Computed values

- monoclinic ScAl7N8 (Cm, no. 8), gadolinium-for-scandium substitution, atomically ordered alloy: HSE06 nearest-neighbour distance dNN of Gd (neighbour: N), charge +1 2.15 Å, Gd dopant offset from the lattice site at q = +1 0.15 Å, nearest-neighbour distance dNN of Gd (neighbour: N), charge 0 2.16 Å, Gd dopant offset from the lattice site at q = 0 0.02 Å